Simulation summary

## CdGaAsSe in #160
PET-OMat-S (machine-learned potential) results
formation energy: -0.44 eV per atom

## Ag5SnSb in P4/mmm
PET-OMat-S (machine-learned potential) results
remark: doubtful: it relaxed to a cell whose proportions differ from the given one's by over 8%
formation energy: 0.04 eV per atom

## Be2AsN3 in Cmc21
LDA results
formation energy: -0.81 eV per atom

## MnRhPtZn in #216
PBEsol results
formation energy: -0.36 eV per atom

## LaY₃Ag₄Te₈ in #1
r2SCAN results
formation energy: -1.11 eV per atom

## copper aluminum telluride in #160
MACE-MPA-0 (machine-learned potential) results
formation energy: -0.31 eV per atom

## AuInSb in #166
PBEsol results
formation energy: -0.11 eV per atom

## Au₂SnIn in #225
PET-OMat-S (machine-learned potential) results
formation energy: -0.09 eV per atom

## CsH2I in Pmmn
optB88-vdW results
formation energy: -0.95 eV per atom

## CuZn₂GaTe₄ in #121
optB88-vdW results
remark: doubtful: it includes the strain energy of another functional's geometry
formation energy: -0.35 eV per atom

## SrHfV2O8 in P-3m1
HSE06 results
formation energy: -2.95 eV per atom

## LaInSe₂ in #160
AM05 results
remark: doubtful: it includes the strain energy of another functional's geometry
formation energy: -1.27 eV per atom

## Ba₂ZrGeO₆ in #123
MS0 results
formation energy: -2.93 eV per atom

## TaW₂Mo₃ in #123
TPSS results
formation energy: -0.10 eV per atom

## SnGe3S2Se2 in R3m
LDA results
remark: doubtful: it includes the strain energy of another functional's geometry
formation energy: -0.33 eV per atom

## Pb₂MgN₆C₆O₆ in #148
PBEsol results
remark: doubtful: the cell isn't fully relaxed
formation energy: -0.87 eV per atom

## AgAlGeSe₃S in #1
WC results
formation energy: -0.48 eV per atom

## L12 Ag₃Mg in #221
r2SCAN+D3(BJ) results
formation energy: -0.13 eV per atom

## SrCu₂Al₃ in #191
r2SCAN results
formation energy: -0.32 eV per atom

## Cd₃SSeTe in #44
LAK results
remark: doubtful: it includes the strain energy of another functional's geometry
formation energy: -0.76 eV per atom

## ScGeSbTe₄ in #160
LDA results
formation energy: -0.50 eV per atom

## ZrTaAlC in #187
PET-MAD-S 1.6 (machine-learned potential) results
formation energy: -0.68 eV per atom

## Pt3Zn2Al in Cmmm
HSE06 results
formation energy: -0.87 eV per atom

## Ti₂Co₃Al in #123
PET-OMat-S (machine-learned potential) results
formation energy: -0.49 eV per atom